Compound, Symmetry, Case, Functional, Result
WMoSe4, P-6m2, +2.25% biaxial strain in the (0001) plane, GFN1-xTB (tight binding), minimum optical phonon frequency ω_min at the Γ point (imaginary modes negative) 17.44 cm^-1
MoReS₂Se₂, "P6̄m2, No. 187", -, r²SCAN+D3(BJ), lattice parameter a 3.195 Å; lattice parameter c 12.70 Å; mass density 7.458 g/cm^3; nearest-neighbor distance averaged over all atoms 2.463 Å; smallest first-neighbour distance of sulfur 2.409 Å; longest S–neighbour distance in the first coordination sphere 2.409 Å
intermetallic AlRe₃, "R3̄m, No. 166", -, optB88-vdW, computed Eg 0.00 eV
Si7C9, Pmm2, at 1 GPa, LDA, computed Eg 0.00 eV
magnesium zinc sulfide Mg₅ZnS₆, "C2/m, No. 12", -, SevenNet-0 (machine-learned potential), volume per atom 17.6 A^3/atom
yttrium indium nitride YInN₂, "R3̄m, No. 166", -, rev-vdW-DF2, E_form -0.93 eV atom⁻¹
Zn₂As₃I, "C2/c, No. 15", -, HSE06@PBE, computed minimum vertical band gap 1.901 eV
ordered GaP₀.₆As₀.₄, "R3m, No. 160", -, r2SCAN, hole conductivity effective mass (directional harmonic mean) 0.187 m₀